Calculations on a (100)-oriented surface of AgCu (P4/nmm, tetragonal) (5.7 Å film) with HSE06 yield a D(E) averaged from about 0.2 eV below to about 0.2 eV above E_F of 0.272 states/eV per atom.
With PBEsol, we obtain for a film, in (110) orientation, of W2PtPd3 (about 9 Å thick (on the ordered crystal's own axes), with Cu for the outermost Pd) a D(E) averaged from about 0.2 eV below to about 0.2 eV above E_F of 0.549 states/eV per atom.
With PBEsol, we obtain for Zr6PtPd (I4/mmm) a D(E) averaged from about 0.2 eV below to about 0.2 eV above E_F of 0.761 states/eV per atom, a Hill-averaged shear modulus G_H of 49.70 GPa, a Young's modulus (Voigt–Reuss–Hill average) of 131.6 GPa, an elastic stiffness coefficient c11 of 190.6 GPa, an elastic stiffness coefficient c12 of 100.4 GPa and an elastic stiffness coefficient c13 of 104.7 GPa.
With LDA, we obtain for In4AsSb3 (C2/m) a D(E) averaged from about 0.2 eV below to about 0.2 eV above E_F of 0.602 states/eV per atom.